DFT results

We ran r²SCAN on GeRu2O5 (P-1) and found that its atomic volume is 11.2 Å3/atom.
We ran r2SCAN+rVV10 on the (110) surface of Sn2Tl2Pm5Ca7N4 (P2/m) and found that its surface energy σ is 1.12 J/m².